Computed values

| Formula | Space group | Case | Functional | Remark | Result |
|---|---|---|---|---|---|
| LuAgS2 | No. 109 | under 3 GPa | BLYP+D3 | doubtful: the result may have an error that comes from the set-up or the analysis | conduction-band effective mass 0.38 m_e |
| dimorphite (As4S3) | Pnma | -1% biaxial strain in the (001) plane | SCAN | - | mh* (harmonic average over directions) 1.712 m_e |
| Al2PAs | No. 160 | (10-10) in-plane biaxial strain of -0.8% | evGW0@r²SCAN | - | calculated Eg^dir 3.110 eV |
| alpha-AgGaO2 | No. 166 | +1.6% axial strain in the [0001] direction | CHGNet 0.3.0 (machine-learned potential) | - | strain energy Es 2.514 meV atom⁻¹; applied uniaxial stress (σ > 0 for tension) 4.161 GPa |
| Cu5Pt3 | P4/mmm | - | DFT (LDA) | doubtful: it includes the strain energy of another functional's geometry | heat of formation -0.10 eV/atom |
| CO2 | No. 60 | - | HSE06+D3 | doubtful | mh* (harmonic average over directions) 3.474 m_e |
| BaSi4O9 | No. 5 | fixed PbSi4O9 cell | hybrid DFT (HSE06) | - | average nearest-neighbor distance 1.701 Å; Ba-site bond length averaged over the 7 nearest neighbours 2.658 Å |
| Mg2Zn3S2Te3 | No. 160 | -1% axial strain in the [1-100] direction | hybrid DFT (HSE06) | - | V/N 26.6 Å3/atom |